| compound | system | theory | remark | log10 of the equilibrium fractional coverage by the intact molecule, ignoring reactions (250 °C) |
|---|---|---|---|---|
| clean W(110) surface | HfCl4 adsorbed on a full inhibitor layer of butyl(dimethylamino)dimethylsilane (bound by SiMe2(nBu)(NMe2) → SiC8H20N* + ½ H2; 2.0 per nm²), 1.48 nm² cell, gas at 10 Pa | transition-state theory on optB88-vdW//r²SCAN+rVV10 | not checked against measurements; with estimated vibrations | -7.8 |
| a-SiO2 (4.1 OH/nm²) | bis(ethylbenzene)molybdenum adsorbed on a full inhibitor layer of trimethoxy(propyl)silane (bound by Si(nPr)(OMe)3 + H* → SiC5H13O2* + CH4O; 2.8 per nm²), 1.45 nm² cell, gas at 10 Pa | transition-state theory on optB88-vdW//r²SCAN+rVV10 | not checked against measurements; one patch of a glass that a learned potential made; the slab has a lower form; with estimated vibrations | -6.2 |
| TiN(111), with a full layer of O in the places of the next N, and H on one O in three | bis(dimethylamino)dimethylsilane adsorbed, 0.93 nm² cell, gas at 10 Pa | transition-state theory on r²SCAN+rVV10 | not checked against measurements | -3.6 |
| NH2/NH-terminated amorphous Si3N4 (4.3 NH2/nm², 4.3 NH/nm²) | (cyclopentadienyl)tris(dimethylamido)hafnium adsorbed on a full inhibitor layer of benzotriazole (bound by benzotriazole + NH2* → C6H4N3* + NH3; 3.4 per nm²), less one molecule per cell,, 1.16 nm² cell, gas at 10 Pa | transition-state theory on r²SCAN+rVV10 | not checked against measurements; one patch of a glass that a learned potential made; the slab has a lower form; with estimated vibrations | -6.5 |
| a-Al2O3 (7.2 OH/nm²) | trichloro(propyl)silane adsorbed, 1.11 nm² cell, gas at 10 Pa | transition-state theory on ωB97M-V//r²SCAN+rVV10 | not checked against measurements; includes a surface proton's move; one patch of a glass that a learned potential made; the slab has a lower form | -5.5 |
| clean Ru(0001) surface | (cyclopentadienyl)trimethoxohafnium adsorbed on a full inhibitor layer of aniline (bound by aniline → C6H6N* + ½ H2; 1.9 per nm²), 1.57 nm² cell, gas at 10 Pa | transition-state theory on r²SCAN+rVV10 | not checked against measurements; with estimated vibrations | -6.8 |